DFT results

According to r2SCAN+D3(BJ), TiOCl (No. 59) has a density of states within about 0.2 eV of the Fermi energy of 0.518 states/eV per atom. According to DFT-PBE, B2 FeCo (110) (No. 221) (8.0 Å film) has a density of states within about 0.2 eV of the Fermi energy of 0.662 states/eV per atom, a spin polarization ratio near the Fermi energy of -61.99 % and a largest on-site spin moment of 2.881 μB.